Simulation summary

r²SCAN gives a neutral missing Nb atom in D022 niobium trialuminide in I4/mmm (supercell of 36 atoms) a mean outward shift of the defect site's first shell of neighbours of -0.027 Å and a largest shift of a host atom of 0.118 Å.

r²SCAN gives a neutral Cd vacancy (site 5 of 7) in Cd7Se6Te in R3m (42-atom cell) a mean outward shift of the defect site's first shell of neighbours of -0.149 Å and a largest shift of a host atom of 0.242 Å.

r²SCAN predicts that a neutral missing Ti atom in TiIr2In in P4/mmm (supercell of 32 atoms) has a mean outward shift of the defect site's first shell of neighbours of -0.047 Å and a largest shift of a host atom of 0.159 Å.

r²SCAN gives neutral antisite Ga on the In sublattice (site 5 of 5) in In5GaP3As3 in Pm (supercell of 24 atoms) a mean outward shift of the defect site's first shell of neighbours of -0.120 Å and a largest shift of a host atom of 0.145 Å.

r²SCAN predicts that a neutral Bi vacancy in MgCo2BiO6 in R3 (40-atom cell) has a mean outward shift of the defect site's first shell of neighbours of 0.090 Å and a largest shift of a host atom of 0.300 Å.

r²SCAN predicts that a neutral missing Sr atom (3-fold site) in Sr5Pd2Sn in Fmmm (supercell of 32 atoms) has a mean outward shift of the defect site's first shell of neighbours of 0.234 Å and a largest shift of a host atom of 0.925 Å.

r²SCAN gives a neutral missing Mg atom in Mg4RhNi in I422 (supercell of 24 atoms) a mean outward shift of the defect site's first shell of neighbours of -0.019 Å and a largest shift of a host atom of 0.174 Å.

r²SCAN predicts that a neutral missing O atom (next to 2 Cr and 1 Mn) in MnCr2WO8 in Cmmm (supercell of 24 atoms) (remark: not the ground state) has a mean outward shift of the defect site's first shell of neighbours of 0.168 Å and a largest shift of a host atom of 0.256 Å.

r²SCAN gives neutral antisite Al on the vanadium sublattice in VCo9Al2 in P4/mmm (supercell of 48 atoms) (remark: doubtful) a mean outward shift of the defect site's first shell of neighbours of 0.015 Å and a largest shift of a host atom of 0.018 Å.

r²SCAN predicts that neutral antisite Fe on the Co sublattice (site 1 of 2) in FeCo6Ge in P-6m2 (supercell of 24 atoms) (remark: doubtful: the cells may differ in a second way, such as a distortion that only some of them made, so their differences needn't come from the stated change) has a mean outward shift of the defect site's first shell of neighbours of 0.019 Å and a largest shift of a host atom of 0.154 Å.

HSE predicts that a neutral Ba vacancy (11-fold site) in Ba2SiS4 in Ama2 (28-atom cell) has a mean outward shift of the defect site's first shell of neighbours of -0.357 Å and a largest shift of a host atom of 0.507 Å.

GGA-PBEsol predicts that a neutral Ti-on-Co antisite in TiCoNiZn in F-43m (32-atom cell) has a mean outward shift of the defect site's first shell of neighbours of 0.083 Å and a largest shift of a host atom of 0.101 Å.